Calculated properties

[G0W0@ωB97X-D3(BJ)//ωB97X-D3(BJ)] gaseous AlCl2(OEt), name: dichloro(ethoxo)aluminium: binding energy of occupied level 1, counted from the highest, with levels of like energy grouped = 11.3 eV